{"formula": "a single Ir adatom on Au(111) under 3% of biaxial tension", "xc": "transition-state theory on RPBE with r2SCAN+rVV10's prefactor", "remark": "not checked against measurements; the adatom is metastable, as it's lower once it enters or rearranges the surface; functionals disagree on its spin; the prefactor is assumed, and may be tenfold off; only a scale, as the barrier is under 3 kT", "single-path rate of place exchange between adatom and surface atom at 25 °C [s⁻¹]": 2.9e+12, "single-path rate of place exchange between adatom and surface atom at 100 °C [s⁻¹]": 2.9e+12, "single-path rate of place exchange between adatom and surface atom at 250 °C [s⁻¹]": 2.9e+12, "single-path rate of place exchange between adatom and surface atom at 400 °C [s⁻¹]": 2.9e+12}
{"formula": "Ir adatom on Pt(100)", "xc": "transition-state theory on RPBE with r2SCAN+rVV10's prefactor", "remark": "the same calculation in r2SCAN+rVV10 missed its lab check on barriers; functionals disagree on its spin; the prefactor is assumed, and may be tenfold off; only a scale, as the barrier is under 3 kT", "single-path rate of place exchange between adatom and surface atom at 400 °C [s⁻¹]": 1.8e+11}
{"formula": "single Co adatom on Mo(110) with Pb in a quarter of its top layer", "xc": "transition-state theory on r2SCAN+rVV10", "remark": "not checked against measurements; the adatom is metastable, as it's lower once it enters or rearranges the surface; a lower route may have been missed; the added element's arrangement is assumed; the prefactor is assumed, and may be tenfold off", "single-path rate of place exchange between adatom and surface atom at 25 °C [s⁻¹]": 8.3e-14, "single-path rate of place exchange between adatom and surface atom at 100 °C [s⁻¹]": 1.2e-08, "single-path rate of place exchange between adatom and surface atom at 250 °C [s⁻¹]": 0.0091, "single-path rate of place exchange between adatom and surface atom at 400 °C [s⁻¹]": 16}
{"formula": "Ge adatom on Rh(100)", "xc": "transition-state theory on RPBE with r2SCAN+rVV10's prefactor", "remark": "the same calculation in r2SCAN+rVV10 missed its lab check on barriers; the prefactor is assumed, and may be tenfold off", "single-path rate of place exchange between adatom and surface atom at 25 °C [s⁻¹]": 2.8e-07, "single-path rate of place exchange between adatom and surface atom at 100 °C [s⁻¹]": 0.0020, "single-path rate of place exchange between adatom and surface atom at 250 °C [s⁻¹]": 51, "single-path rate of place exchange between adatom and surface atom at 400 °C [s⁻¹]": 14000}
{"formula": "single Co adatom on Cu(111) with Ge in a quarter of its top layer", "xc": "transition-state theory on PBEsol with r2SCAN+rVV10's prefactor", "remark": "not checked against measurements; the added element's arrangement is assumed; the prefactor is assumed, and may be tenfold off", "single-path rate of place exchange between adatom and surface atom at 25 °C [s⁻¹]": 17000, "single-path rate of place exchange between adatom and surface atom at 100 °C [s⁻¹]": 730000, "single-path rate of place exchange between adatom and surface atom at 250 °C [s⁻¹]": 5.2e+07, "single-path rate of place exchange between adatom and surface atom at 400 °C [s⁻¹]": 5.6e+08}